Calculated properties

According to r2SCAN meta-GGA, CaLa2Cu3 (space group P4/mmm) has an elastic stiffness constant C11 of 72.7 GPa, an elastic stiffness constant C12 of 36.4 GPa, an elastic stiffness constant C13 of 34.1 GPa, an elastic stiffness constant C33 of 80.0 GPa, an elastic stiffness constant C44 of 20.9 GPa and an elastic stiffness constant C66 of 25.9 GPa.

According to r2SCAN+rVV10, Sr2Mg2As3 (space group No. 12) has an elastic stiffness constant C11 of 103 GPa, an elastic stiffness constant C12 of 23.5 GPa, an elastic stiffness constant C13 of 22.5 GPa, an elastic stiffness constant C22 of 103 GPa, an elastic stiffness constant C23 of 31.4 GPa and an elastic stiffness constant C33 of 95.8 GPa.

At the r2SCAN meta-GGA level, Nb4GeB2As (space group P-6m2) shows an elastic stiffness constant C11 of 291 GPa, an elastic stiffness constant C12 of 126 GPa, an elastic stiffness constant C13 of 143 GPa, an elastic stiffness constant C33 of 323 GPa and an elastic stiffness constant C44 of 175 GPa.

According to r2SCAN+rVV10, GaPSe2S2 (space group P1) has an elastic stiffness constant C44 of 32.2 GPa, an elastic stiffness constant C55 of 31.7 GPa, an elastic stiffness constant C66 of 16.0 GPa, an elastic stiffness constant C14 of 2.5 GPa, an elastic stiffness constant C15 of -2.6 GPa and an elastic stiffness constant C16 of -1.6 GPa.

At the r2SCAN+rVV10 level, K2HgS2 (space group No. 57) shows an elastic stiffness constant C44 of 11.0 GPa, an elastic stiffness constant C55 of 8.1 GPa and an elastic stiffness constant C66 of 8.1 GPa.

According to r2SCAN meta-GGA, SrCaAu2Zn2 (space group No. 164) has an elastic stiffness constant C11 of 103 GPa, an elastic stiffness constant C12 of 65.6 GPa, an elastic stiffness constant C13 of 37.8 GPa, an elastic stiffness constant C33 of 54.3 GPa, an elastic stiffness constant C44 of 17.4 GPa and an elastic stiffness constant C14 of 0.9 GPa.

At the r2SCAN meta-GGA level, BaCoP (space group No. 64) shows an elastic stiffness constant C11 of 89.8 GPa, an elastic stiffness constant C12 of 30.3 GPa, an elastic stiffness constant C13 of 29.4 GPa, an elastic stiffness constant C22 of 159 GPa, an elastic stiffness constant C23 of 56.8 GPa and an elastic stiffness constant C33 of 159 GPa.

According to r2SCAN meta-GGA, LuBi3O6 (space group No. 148) has an elastic stiffness constant C15 of -4.8 GPa.